{"formula": "RuNiSi4", "sg": "P4/mmm", "case": "Ag substituting for Ru, 1 in 4", "xc": "PBE", "lattice constant a [Å]": 3.930, "lattice constant c [Å]": 5.664, "mean distance from the doped site to its 8 nearest neighbours [Å]": 2.587, "change in volume per atom [%]": 2.160}
{"formula": "WGeSi", "sg": "I4mm", "case": "Ga_{Ge}, on 1 of 9 sublattice sites", "xc": "PBEsol", "lattice constant a [Å]": 3.250, "lattice constant c [Å]": 8.023, "mean distance from the doped site to its 10 nearest neighbours [Å]": 2.669, "change in volume per atom [%]": 0.001}